Calculated properties

An inhibitor layer of (dimethylamino)trimethylsilane (bound by SiMe3(NMe2) + H* → SiC3H9* + C2H7N) on α-cristobalite SiO2(101) with 4.9 single silanols per nm² (1.63 nm² cell) was studied in r²SCAN+rVV10 (remark: this method missed its lab check on layers' densities and losses), where its reaction energy per added molecule from 0 to 0.6 per nm² equals -1.01 eV, its reaction energy per added molecule from 0.6 to 1.2 per nm² equals -1.01 eV, its reaction energy per added molecule from 1.2 to 1.8 per nm² equals -0.95 eV, its reaction energy per added molecule from 1.8 to 2.5 per nm² equals -0.97 eV and its reaction energy per added molecule from 2.5 to 3.1 per nm² equals -0.30 eV.

An ordered monolayer of the alkyne C10H18 (R-C≡CH → RCC* + ½ H2, R = octyl) on clean TiN(100) surface was studied in rev-vdW-DF2 (remark: not checked against measurements; a small difference, which magnifies errors), where its reaction energy per additional molecule as coverage goes from 3.20 to 3.74 nm⁻² (negative if favourable) equals -1.1 eV and its reaction energy per additional molecule as coverage goes from 3.74 to 4.48 nm⁻² (negative if favourable) equals -1.0 eV.

An inhibitor layer of butylphosphonic acid (bound by BuPO3H2 + OH* → PC4H10O3* + H2O) on a-HfO2 with an OH site density of 6.7 sites/nm² (lateral cell area: 1.19 nm²) was studied in r²SCAN+rVV10 (remark: this method missed its lab check on layers' densities and losses; one patch of a glass that a learned potential made; sensitive to the site; some protons have moved), where its reaction energy per added molecule from 0 to 0.8 per nm² equals -2.15 eV, its reaction energy per added molecule from 0.8 to 1.7 per nm² equals -1.93 eV, its reaction energy per added molecule from 1.7 to 2.5 per nm² equals -1.85 eV, its reaction energy per added molecule from 2.5 to 3.3 per nm² equals -1.21 eV and its reaction energy per added molecule from 3.3 to 4.2 per nm² equals -0.92 eV.

An inhibitor layer of 1-hexyne (bound by BuCCH → C6H9* + ½ H2) on clean copper (111) surface (lateral cell area: 1.48 nm²) was studied in optB88-vdW//r²SCAN+rVV10 (remark: r2SCAN+rVV10 missed its lab check on layers' densities and losses), where its reaction energy per added molecule from 0 to 0.7 per nm² equals -0.93 eV, its reaction energy per added molecule from 0.7 to 1.3 per nm² equals -1.00 eV, its reaction energy per added molecule from 1.3 to 2 per nm² equals -1.10 eV, its reaction energy per added molecule from 2 to 2.7 per nm² equals -1.15 eV, its reaction energy per added molecule from 2.7 to 3.4 per nm² equals -0.95 eV and its reaction energy per added molecule from 3.4 to 4 per nm² equals -0.76 eV.

An inhibitor layer of HCOOH (bound by HCOOH → CHO2* + ½ H2) on clean tungsten (110) surface (lateral cell area: 1.48 nm²) was studied in rev-vdW-DF2//r²SCAN+rVV10 (remark: r2SCAN+rVV10 missed its lab check on layers' densities and losses; its electronic state is in doubt; the full layer is bonded otherwise than a lone molecule), where its reaction energy per added molecule from 6.7 to 7.4 per nm² equals -0.91 eV and its reaction energy per added molecule from 7.4 to 8.1 per nm² equals -0.02 eV.

Within BEEF-vdW on rev-vdW-DF2 geometries, an ordered monolayer of the thiol C6H5F9S (R-SH → RS* + H*, R = 1H,1H,2H,2H-perfluorohexyl, H* on a surface anion) on alpha-phase Al2O3 with a clean exposed (0001) plane (remark: not checked against measurements; a small difference, which magnifies errors) is found to have a reaction energy per additional molecule as coverage goes from 2.04 to 2.56 nm⁻² (negative if favourable) of -1.2 eV and a reaction energy per additional molecule as coverage goes from 2.56 to 3.41 nm⁻² (negative if favourable) of -1.1 eV.

An inhibitor layer of butanal (bound by butanal → C4H7O* + ½ H2) on clean molybdenum (110) surface (lateral cell area: 1.54 nm²) was studied in rev-vdW-DF2//r²SCAN+rVV10 (remark: r2SCAN+rVV10 missed its lab check on layers' densities and losses), where its reaction energy per added molecule from 0 to 0.7 per nm² equals -2.19 eV, its reaction energy per added molecule from 0.7 to 1.3 per nm² equals -2.17 eV, its reaction energy per added molecule from 1.3 to 2 per nm² equals -2.17 eV, its reaction energy per added molecule from 2 to 2.6 per nm² equals -2.21 eV, its reaction energy per added molecule from 2.6 to 3.9 per nm² equals -1.33 eV and its reaction energy per added molecule from 3.9 to 4.6 per nm² equals -0.59 eV.

An ordered monolayer of the amine C8H19N (R-NH2 → RNH2*, R = octyl) on bare Cu2O(111) was studied in r²SCAN+rVV10 on rev-vdW-DF2 geometries (remark: not checked against measurements; a non-stoichiometric surface may be more stable; a small difference, which magnifies errors; at one density or more, not every molecule is bonded to the surface; at one density or more, includes a rearrangement of the surface), where its reaction energy per additional molecule as coverage goes from 3.23 to 4.84 nm⁻² (negative if favourable) equals -1.2 eV.